Calculated properties

We ran r2SCAN meta-GGA on CuBe in Pm-3m, no. 221 (remark: not checked against measurements) and found that its ballistic conductance per unit area across the (001) plane is 1.14 ×10¹⁵ S/m², its ballistic conductance per unit area across the (110) plane is 1.16 ×10¹⁵ S/m², its ballistic conductance per unit area across the (111) plane is 1.23 ×10¹⁵ S/m² and its ballistic conductance per area, mean over all planes is 1.18 ×10¹⁵ S/m².